Calculated properties

compound, symmetry, system, observed, method, remark, computed energy gap [eV]
CaAl2Si2-type As2BaMg2, "P-3m1, No. 164", -, -, GW (G₀W₀@PBE), -, 1.7
fluorite-type CoSi2, -, uniaxial strain ε = +1.5% along [001], -, r²SCAN, -, 0.0
InP, -, "(110)-plane biaxial strain: +2%, cell clamped out of plane", "unstrained InP (zincblende, F-43m): band gap 1.34 eV (300 K, direct)", LDA (VWN), doubtful: the gap is so narrow that the bands may be crossed or inverted, 0.1
wurtzite BeS, "P63mc, No. 186", -, BeS (F-43m): band gap 5.5 eV, HSE06@PBE, -, 4.6
wurtzite AlN, P63mc, -1.5% uniaxial strain along [11-20], "unstrained AlN (wurtzite, P63mc): band gap 6.2 eV (300 K, direct)", GW (G₀W₀@PBEsol), -, 5.9
CaPbSe2, P4/mmm, -, -, GGA-PBEsol, -, 0.5
AlSb, -, -, "band gap 1.58 eV (zincblende, 300 K)", WC, -, 1.1
AlIn2N3, "I-4m2, No. 119", -, -, HSE06@PBE, -, 1.5